Crystal & Case & Theory & Remark & Result \\
\hline
reduced-density amorphous InGaZnO$_4$ (ρ = 5.24 g cm⁻³) & 96 O atoms, undefected host, quenched structure no. 7 & DFT-r2SCAN & such values missed their lab check; a learned potential made the glass & mean size of the quadrupole coupling C_Q of ¹⁷O (over all) 4.20 MHz; mean size of the quadrupole coupling C_Q of ¹⁷O (over the 67 bonded to 3 metals) 4.88 MHz; mean size of the quadrupole coupling C_Q of ¹⁷O (over the 29 bonded to 4 metals) 2.62 MHz \\
amorphous multicomponent oxide with In, Ga and Zn cations in a mole ratio of 2:3:1 & 102 O atoms, undefected host, quenched structure no. 2 & LAK on r2SCAN geometries & such values missed their lab check; a learned potential made the glass & mean size of the quadrupole coupling C_Q of ¹⁷O (over all) 3.90 MHz; mean size of the quadrupole coupling C_Q of ¹⁷O (over the 64 bonded to 3 metals) 4.70 MHz; mean size of the quadrupole coupling C_Q of ¹⁷O (over the 37 bonded to 4 metals) 2.49 MHz \\
amorphous multicomponent oxide with In, Ga and Zn cations in a mole ratio of 4:2:3 & 96 O atoms, undefected host, quenched structure no. 2 & HSE06 on r2SCAN geometries & such values missed their lab check; a learned potential made the glass & mean size of the quadrupole coupling C_Q of ¹⁷O (over all) 3.77 MHz; mean size of the quadrupole coupling C_Q of ¹⁷O (over the 40 bonded to 3 metals) 5.11 MHz; mean size of the quadrupole coupling C_Q of ¹⁷O (over the 56 bonded to 4 metals) 2.81 MHz \\
amorphous In-Ga oxide (In:Ga = 1:5) & 108 O atoms, defect-free, quenched sample 1 & LAK on r2SCAN geometries & such values missed their lab check; a learned potential made the glass & mean size of the quadrupole coupling C_Q of ¹⁷O (over all) 4.49 MHz; mean size of the quadrupole coupling C_Q of ¹⁷O (over the 91 bonded to 3 metals) 4.86 MHz; mean size of the quadrupole coupling C_Q of ¹⁷O (over the 16 bonded to 4 metals) 2.38 MHz \\